Simulation summary

Q: What does r2SCAN+U give for La2FeAlO6 (R-3) (remark: the crystal is unstable)?
A: The energy to give off O2 is 6.14 eV per molecule.